Relaxed structures from a DFT study of interstitial H in amorphous InGaZnO4

They can include metastable forms and reference structures, such as a clean host or a free molecule. Learned potentials proposed many of the starting structures, and made any amorphous part.

A periodic cell (Ga24HIn24O96Zn24, charge +1), relaxed in r2SCAN:
169
Lattice="12.855 0 0 0 12.855 0 0 0 12.855" pbc="T T T"
O 5.325 7.568 0.153
O 11.261 8.657 0.334
O 8.246 7.45 0.37
O 0.857 7.747 0.352
In 2.869 7.927 0.396
O 2.991 9.988 0.542
Zn 4.751 10.818 0.873
In 7.956 11.549 0.927
O 0.835 3.978 0.997
O 0.221 11.015 1.04
Zn 11.238 10.474 1.116
Ga 5.893 0.774 1.151
Zn 8.014 3.408 1.174
Ga 6.637 8.561 1.247
Ga 10.325 1.04 1.425
In 5.091 5.793 1.354
Zn 0.715 0.448 1.493
In 11.697 4.155 1.473
O 11.171 6.079 1.509
Zn 2.447 3.076 1.633
O 9.931 2.883 1.704
Zn 12.391 7.488 1.707
O 4.406 1.701 1.849
Zn 9.406 6.715 1.812
O 6.627 4.567 1.949
O 8.005 9.692 2.02
O 7.054 1.94 2.126
O 3.415 6.913 2.113
O 6.213 12.063 2.091
O 2.294 12.243 2.106
O 11.839 0.573 2.327
O 5.283 9.518 2.281
O 9.117 12.799 2.323
O 3.753 4.297 2.603
O 6.269 7.095 2.759
In 1.363 10.524 2.78
O 1.606 1.867 2.973
O 10.606 10.539 2.992
In 5.539 3.082 3.097
O 8.903 5.303 3.211
O 0.306 8.557 3.165
In 3.309 0.668 3.361
O 9.997 7.869 3.361
Ga 9.141 9.471 3.409
Ga 2.964 5.671 3.464
Zn 4.609 8.184 3.524
Zn 7.962 0.895 3.582
O 11.831 3.788 3.618
Ga 7.126 5.676 3.657
O 1.199 6.019 3.828
In 6.19 10.83 3.752
Zn 10.982 12.34 3.809
Zn 10.01 2.994 3.872
O 2.723 9.351 3.857
Zn 11.765 9.412 4.171
Ga 1.66 7.873 4.327
O 12.841 11.184 4.349
In 0.112 1.894 4.428
O 4.354 12.03 4.469
O 4.44 2.035 4.625
O 8.353 2.479 4.643
O 10.973 1.338 4.711
O 6.146 4.453 4.687
Ga 12.851 4.911 4.694
O 3.522 6.944 4.741
In 9.833 6.346 4.784
O 8.042 9.917 4.813
O 7.042 12.568 4.906
O 5.371 9.38 5.104
Zn 3.663 10.385 5.249
O 7.779 6.782 5.279
O 0.869 3.573 5.589
O 11.7 5.963 5.638
In 5.332 0.529 5.817
O 10.998 8.874 5.831
O 0.933 0.621 5.907
Zn 4.812 3.637 5.863
O 10.086 11.861 5.877
Zn 8.199 11.535 6.044
Ga 0.622 11.704 5.995
O 1.22 8.024 6.113
In 7.011 8.579 6.175
O 9.25 4.857 6.395
O 2.224 10.927 6.419
Zn 10.494 0.887 6.534
O 3.448 4.736 6.506
In 7.855 2.958 6.573
Zn 12.29 7.622 6.694
In 3.925 6.773 6.832
Ga 10.769 10.419 6.789
O 5.788 2.318 6.957
Ga 7.699 5.866 7.028
Ga 1.976 3.807 7.062
O 5.967 6.893 7.213
Ga 1.992 9.31 7.197
O 8.709 1.193 7.382
O 3.874 9.045 7.435
O 12.43 10.944 7.384
Zn 10.751 5.29 7.522
O 7.151 10.397 7.455
O 11.813 1.716 7.664
O 4.697 12.705 7.667
Zn 0.864 1.113 7.85
O 2.503 2.267 7.895
O 8.291 7.405 7.976
O 7.346 4.356 8.119
O 0.937 4.989 8.084
O 11.355 6.979 8.182
In 5.14 10.75 8.186
O 9.783 10.068 8.282
H 0.077 4.627 8.393
In 4.466 1.854 8.609
O 3.114 6.778 8.71
O 1.267 9.054 8.82
Zn 6.7 7.274 9.098
In 9.948 8.079 9.136
Ga 8.562 1.111 9.197
Ga 11.424 2.573 9.198
O 11.395 4.436 9.158
Ga 8.249 10.677 9.164
O 1.027 12.532 9.237
In 12.7 10.513 9.527
In 3.229 8.661 9.705
Zn 2.783 12.094 9.714
O 6.897 1.66 9.802
In 1.589 6.072 9.847
O 3.867 10.597 9.843
O 9.763 2.276 9.922
O 6.516 11.207 9.855
O 8.972 12.297 9.946
O 4.773 3.465 9.963
In 6.836 3.833 10.139
O 5.38 8.216 10.132
O 0.052 2.112 10.18
O 4.083 0.679 10.352
O 8.29 9.161 10.361
O 11.285 9.076 10.506
O 6.649 5.942 10.594
Ga 11.259 5.49 10.748
O 11.809 12.017 10.796
O 1.98 4.344 10.851
O 9.781 6.606 10.872
O 12.727 6.606 10.867
In 6.074 0.04 10.99
Ga 0.309 0.41 10.961
Zn 6.346 9.587 11.049
Ga 5.027 6.72 11.348
O 3.129 7.238 11.285
O 0.922 9.724 11.264
Ga 3.644 3.819 11.365
Ga 10.133 12.32 11.428
O 1.971 12.35 11.705
Zn 9.783 2.832 11.798
Ga 12.606 8.311 11.779
In 0.596 3.211 11.933
Zn 8.203 5.951 11.882
O 8.131 3.94 12.024
O 11.363 4.072 12.004
In 9.547 8.796 12.04
Ga 3.293 0.724 12.123
O 4.603 5.08 12.28
O 10.118 0.995 12.451
O 2.96 2.475 12.488
O 0.302 1.252 12.646
Ga 1.533 10.778 12.61
O 7.228 0.41 12.653
O 9.691 10.96 12.652
O 6.517 10.118 12.815
O 4.692 12.612 12.768

A periodic cell (Ga24HIn24O96Zn24, charge +1), relaxed in HSE06:
169
Lattice="12.855 0 0 0 12.855 0 0 0 12.855" pbc="T T T"
O 5.349 7.558 0.152
O 8.272 7.442 0.345
O 0.857 7.726 0.328
O 11.255 8.646 0.321
In 2.856 7.924 0.377
O 3.019 9.968 0.492
Zn 4.763 10.803 0.851
In 7.951 11.533 0.923
O 0.803 3.958 0.995
Zn 11.234 10.471 1.113
O 0.235 10.961 1.054
Ga 5.898 0.76 1.162
Zn 8.004 3.415 1.187
Ga 6.64 8.563 1.235
In 5.085 5.797 1.341
Ga 10.282 1.022 1.4
Zn 0.694 0.453 1.503
In 11.684 4.153 1.488
Zn 2.416 3.077 1.641
O 11.188 6.071 1.6
O 9.939 2.873 1.71
Zn 12.415 7.484 1.698
Zn 9.422 6.75 1.814
O 4.403 1.676 1.861
O 6.587 4.558 1.941
O 8.043 9.659 1.962
O 7.03 1.95 2.138
O 3.412 6.913 2.085
O 6.22 12.051 2.096
O 2.261 12.231 2.135
O 11.79 0.492 2.247
O 5.309 9.523 2.283
O 9.072 12.802 2.302
O 3.724 4.301 2.6
O 6.244 7.084 2.754
In 1.325 10.53 2.816
O 1.596 1.852 2.994
O 10.59 10.534 2.992
In 5.5 3.083 3.08
O 8.862 5.335 3.178
O 0.295 8.559 3.181
In 3.304 0.658 3.351
Ga 2.954 5.691 3.443
O 9.98 7.881 3.405
Ga 9.117 9.479 3.399
Zn 4.604 8.188 3.511
Zn 7.938 0.894 3.584
O 11.86 3.766 3.628
Ga 7.097 5.671 3.644
O 1.195 6.03 3.827
O 2.705 9.347 3.842
In 6.151 10.849 3.763
Zn 11.045 12.325 3.794
Zn 10.078 2.902 3.882
Zn 11.727 9.39 4.164
Ga 1.651 7.879 4.339
O 12.823 11.191 4.375
In 0.183 1.919 4.513
O 4.337 12.039 4.473
O 4.428 2.029 4.619
O 11.069 1.298 4.711
O 8.42 2.439 4.675
O 6.151 4.423 4.666
Ga 12.844 4.926 4.687
O 3.511 6.942 4.737
In 9.798 6.311 4.761
O 7.995 9.923 4.78
O 7.009 12.573 4.918
O 5.353 9.385 5.095
Zn 3.642 10.383 5.234
O 7.761 6.781 5.283
O 0.884 3.619 5.612
O 11.671 5.968 5.607
In 5.309 0.537 5.817
O 0.979 0.609 5.94
Zn 4.817 3.633 5.857
O 11.015 8.917 5.855
O 10.057 11.867 5.907
Zn 8.178 11.52 6.027
Ga 0.615 11.703 6.019
O 1.215 8.019 6.123
In 6.984 8.578 6.155
O 9.236 4.863 6.39
O 2.202 10.897 6.404
Zn 10.499 0.886 6.533
O 3.475 4.741 6.536
In 7.851 2.957 6.568
Zn 12.264 7.623 6.676
In 3.928 6.776 6.829
Ga 10.769 10.445 6.814
O 5.783 2.309 6.96
Ga 7.698 5.873 7.027
Ga 1.994 3.836 7.089
O 5.96 6.908 7.204
Ga 1.998 9.294 7.207
O 8.729 1.236 7.395
O 3.88 9.051 7.431
O 12.415 10.989 7.42
Zn 10.742 5.297 7.513
O 7.131 10.375 7.451
O 11.832 1.724 7.655
O 4.696 12.707 7.66
Zn 0.883 1.114 7.878
O 2.515 2.288 7.906
O 8.287 7.389 7.99
O 7.332 4.355 8.101
O 0.953 4.988 8.124
O 11.336 6.985 8.17
In 5.149 10.765 8.183
O 9.76 10.056 8.277
H 0.083 4.643 8.415
In 4.46 1.852 8.61
O 3.085 6.801 8.69
O 1.298 9.105 8.841
O 11.411 4.438 9.138
Zn 6.692 7.261 9.092
In 9.945 8.081 9.13
Ga 8.579 1.125 9.201
Ga 11.439 2.578 9.184
Ga 8.252 10.682 9.168
O 1.052 12.54 9.266
In 12.709 10.523 9.546
In 3.257 8.659 9.689
O 6.924 1.67 9.823
O 3.895 10.584 9.831
O 6.529 11.232 9.849
Zn 2.802 12.078 9.756
O 9.785 2.288 9.911
In 1.615 6.069 9.873
O 8.988 12.304 9.931
O 4.779 3.445 9.976
In 6.831 3.834 10.125
O 5.39 8.208 10.138
O 0.047 2.115 10.189
O 4.104 0.68 10.357
O 8.296 9.177 10.37
O 11.279 9.079 10.495
O 6.644 5.926 10.587
Ga 11.273 5.498 10.718
O 9.793 6.602 10.845
O 12.736 6.616 10.843
O 11.815 12.031 10.795
O 1.985 4.347 10.88
In 6.088 0.056 10.993
Ga 0.322 0.413 10.964
Zn 6.353 9.6 11.032
O 3.143 7.248 11.274
O 0.894 9.74 11.283
Ga 3.651 3.813 11.376
Ga 5.041 6.723 11.352
Ga 10.137 12.324 11.42
O 1.992 12.344 11.723
Zn 9.789 2.849 11.781
Ga 12.598 8.314 11.77
In 0.581 3.218 11.931
Zn 8.218 5.949 11.856
O 8.129 3.939 12.02
O 11.369 4.096 11.995
In 9.549 8.805 12.035
Ga 3.305 0.727 12.128
O 4.594 5.093 12.276
O 10.107 1.004 12.428
O 2.99 2.474 12.502
O 0.353 1.259 12.636
Ga 1.543 10.772 12.625
O 9.692 10.967 12.642
O 7.224 0.392 12.662
O 6.513 10.115 12.806
O 4.704 12.621 12.769
